crystal  symmetry  system  theory  remark  result
the reaction AlH(CH3)2* → AlH(CH3)* + CH3* on Al/Sc-terminated Al3Sc(111)  -  -  rev-vdW-DF2  -  Al-C distance in the transition state (breaking bond) 2.63 Å; magnitude of the transition state's imaginary frequency (rigid slab) 152 cm-1; net Bader charge on the adsorbate in the transition state -0.93 e; zero-point correction to the forward barrier 0.01 eV
clean Cu(111) surface  -  reaction HfCp(OMe)3 → C8H13HfO3* + H* (by C-H scission; HfCp(OMe)3 = (cyclopentadienyl)trimethoxohafnium), 0.88 nm² surface unit cell  optB88-vdW//r2SCAN+rVV10  r2SCAN+rVV10 missed its lab check on barriers; crowded by its periodic images  activation barrier (from the adsorbed state) 1.36 eV; transition-state energy (relative to the separated reactants) 0.31 eV
cubic Pt  Fm$\bar{3}$m, #225  substitutional Sn solute on the Pt site at a coherent (111) twin boundary  r2SCAN meta-GGA  this method missed its lab check  change in the fault energy per 1% of sites (estimated for a dilute random solution) -2.7 mJ/m²
the reaction CHCCH* → CHC* + CH* on Si-terminated CoSi2(111)  -  -  rev-vdW-DF2  not checked against measurements  reaction energy (each species adsorbed separately) 0.91 eV
the gas-phase dissociative electron attachment e⁻ + MoF2(OH) → MoF2⁻ + OH  -  -  ωB97M-V//ωB97X-D3(BJ)  not checked against measurements; a ground state's spin is unsure  thermochemical threshold energy at 0 K 3.14 eV
Si$_{4}$O$_{5}$N$_{2}$ (amorphous)  -  reaction Si-N + HF → Si-F + H-N of one molecule with one Si-N bond, one site picked for a low product, d(Si–N) = 1.84 Å, CN(attacked Si) = 3 O + 1 N, CN(leaving N) = 3 Si, ∠Si–N–Si = 110° and 142° to this bond  PBE0-D3(BJ) on r2SCAN+rVV10 geometries  barely checked against measurements; a learned potential made the glass; probably about 0.2 eV too low, to judge by coupled cluster on molecules  transition-state energy (relative to the free gas and the empty glass) 0.32 eV; activation barrier (from the molecule's lowest state beside the bond) 0.34 eV
Si-N cleavage reaction in the SiN_x wet etch by aqueous H$_{3}$PO$_{4}$ (model cluster Si(NH$_{2}$)F$_{2}$-NHSiH$_{3}$)  -  plus 3 explicit H2O, etchant conc. 1 M, proceeding associatively  ωB97M-V/SMD//B3LYP-D4  this method missed its lab check  Gibbs energy of the reactant complex relative to the separated reactants (25 °C) 24.9 kJ/mol; Gibbs energy of the first intermediate relative to the separated reactants (adduct, 25 °C) -31.7 kJ/mol; Gibbs energy of the second transition state relative to the separated reactants (Si-O forms, 25 °C) 0.3 kJ/mol; Gibbs energy of the second intermediate relative to the separated reactants (adduct, 25 °C) -15.4 kJ/mol; Gibbs energy of the third intermediate relative to the separated reactants (adduct, 25 °C) -49.8 kJ/mol; Gibbs energy of the fourth intermediate relative to the separated reactants (adduct, 25 °C) -67.2 kJ/mol
antimony-doped 4H-SiC (P6_3mc) with [Sb_Si] = 3.8×10²⁰ cm⁻³ (0.781% of that sublattice)  -  periodic supercell, dopant charge state q = 0, h site next to 4 C, undoped r2SCAN cell parameters, site point group 3m, SOC not included  TASK on r2SCAN geometries  the same calculation in HSE06 missed its lab check; another form is close in energy, and other methods may prefer it  Fermi level above the valence band edge 3.165 eV; optical effective mass of the electrons 0.389 m_e; unscreened plasma energy 1.16 eV